First-principles data

1. Ru at the Σ11 (332)[1-10] symmetric tilt grain boundary in bcc Mo, one solute atom per 0.93 nm²: RPBE (remark: the same calculation in r2SCAN missed its lab check) segregation energy at the most stable site, relative to a substitutional site in bulk Mo (negative = favorable segregation) -1.20 eV